First-principles data

Task: estimate the r²SCAN result for orthorhombic As1 Cu14 Zn1 (Amm2).
Answer: dNN(Cu–Cu) 2.51 Å, nearest-neighbour Cu–As distance 2.55 Å and nearest-neighbour Cu–Zn distance 2.55 Å

Task: estimate the r²SCAN+rVV10 result for monoclinic Na2 Pa1 Sb2 Se6 (C2/m).
Answer: opposite-spin valence band edge below the VBM 1.00 eV and energy separation between the spin-up and spin-down conduction band minima 0.01 eV